Calculated properties

otherwise clean 1 ML Ge/Si(001)-(2×1), reaction SiHCl* → SiCl* + H* (decomposition of an adsorbed fragment; the group's H moves to a surface Ge atom that is bonded to its site) bridging neighbouring atoms of two dimers in one row (Ge and Ge), in-plane supercell area 2.36 nm² | r2SCAN+rVV10 | H-Ge distance at the transition state (a bond that the reaction forms): 1.69 Å | Si-H distance at the transition state (a bond that the reaction breaks): 2.04 Å | lower bound on the transition state's imaginary frequency: 516 cm-1
otherwise clean Ge(001)-2×1 with an in-plane strain of +1.5%, reaction BH2* → BH* + H* (decomposition of an adsorbed fragment; the group's H moves to a surface Ge atom that is three or more bonds from its site, and its B atom bonds to a surface Ge atom that is bonded to its site) at the two atoms of one dimer (Ge-BH2 and Ge-H), in-plane supercell area 2.64 nm² | r2SCAN+rVV10 (remark: the surface rearranged as it relaxed) | H-Ge distance at the transition state (a bond that the reaction forms): 1.72 Å | B-Ge distance at the transition state (a bond that the reaction forms): 2.05 Å | B-H distance at the transition state (a bond that the reaction breaks): 2.00 Å | lower bound on the transition state's imaginary frequency: 842 cm-1